Calculated properties

- Ru(0001), with a quarter layer of O in hcp hollows (2×2), C atom (bonded to N and 3 C; one of 2 alike) of intact adsorbed SiH2(NHtBu)2, coverage 0.57 per nm²: r2SCAN+rVV10 (remark: at best metastable, as a reacted form is lower) r(C-N) 1.48 Å, d(C–C) 1.53 Å, Δz above the uppermost heavy atom of the adsorbate-free surface 2.9 Å